amorphous HfO₂/crystalline Hf₃MoN₄ interface, with 7 O/nm² at the interface
functional: r²SCAN
remark: a learned potential made the glass; this method failed its lab check
effective work function: 4.734 eV

amorphous ZrO₂/Ti₃Pb interface
functional: r²SCAN
remark: a learned potential made the glass; this method failed a lab check: effective work function on HfO₂
effective work function: 3.757 eV

largely disordered Ba3Ca on amorphous HfO2 with 4.5 O/nm² between them
functional: r²SCAN
remark: a learned potential made the glass; this method failed its lab check
effective work function: 3.259 eV

amorphous HfO₂/crystalline W₃HfC₄ interface
functional: r²SCAN
remark: a learned potential made the glass; this method failed its lab check
effective work function: 3.913 eV

amorphous ZrO₂/crystalline Hf₃MoN₄ interface
functional: r²SCAN
remark: a learned potential made the glass; this method failed its lab check
effective work function: 3.509 eV

amorphous ZrO₂/crystalline ZrN interface, with 2 O/nm² at the interface
functional: r²SCAN
remark: a learned potential made the glass; this method failed its lab check
effective work function: 3.595 eV

Sn3Re on amorphous ZrO2
functional: r²SCAN
remark: a learned potential made the glass; this method failed a lab check: effective work function on HfO₂
effective work function: 4.295 eV

amorphous HfSiO₄/crystalline Os interface, with 7 O/nm² at the interface
functional: r²SCAN
remark: a learned potential made the glass; this method failed its lab check
effective work function: 5.929 eV